Simulation summary

SrIn8 (space group I4/mmm); PET-OMAD-S (machine-learned potential) (remark: doubtful: it relaxed to a cell whose proportions differ from the given one's by over 8%); single-crystal elastic constant C11: 55.14 GPa; single-crystal elastic constant C12: 22.19 GPa; single-crystal elastic constant C13: 33.57 GPa; single-crystal elastic constant C33: 44.92 GPa; single-crystal elastic constant C44: 15.27 GPa